DFT results

V_O near the a-Al2O3/a-In3GaZn2O8 interface (at a depth of 6.8 Å in amorphous In3GaZn2O8 from interface 1, with 1 Ga, 1 In and 2 Zn nearest neighbors) was studied in r2SCAN (remark: one site in one model; one charge is only metastable; the glass itself may hold the carrier; includes a wider rearrangement of the stack; not converged with the cell's size; an unsure charge correction; a lower structure may be missing; the same calculation in HSE06 missed its lab check), where its +2/+1 trap level above the valence band edge of amorphous In3GaZn2O8 equals 1.32 eV and its +2/0 trap level above the valence band edge of amorphous In3GaZn2O8 equals 1.34 eV.
A C atom (in C12H33N4Ti; bonded to 2 H, N and C; C-N 1.46 Å, C-C 1.53 Å; one of 3 alike) of reacted Ti(NEtMe)4 (turned into C12H33N4Ti (with H from the slab, on O)) on α-cristobalite SiO2(101) with 4.9 single silanols per nm² (coverage 0.61 per nm²) was studied in PBEsol ΔSCF on r2SCAN+rVV10 geometries (remark: not checked against measurements; other products may be lower), where its core-level C 1s binding-energy shift (relative to C bonded to 2 H, N and C in gaseous Ti(NEtMe)4) equals 0.01 eV.